Computed values

| compound | symmetry | functional | calculated energy band gap [eV] |
|---|---|---|---|
| orthorhombic CsTlPdSe2 (cesium thallium palladium selenide) | Imm2 | TASK | 1.28 |
| HfPtO4 | Cmmm | QSGW | 2.94 |
| monoclinic Ca3Cu3Ga6Sn2Si | C2 | DFT-HSE06 | 0.00 |
| tetragonal Cs2AgSnBr5Cl | I4mm | LAK | 0.00 |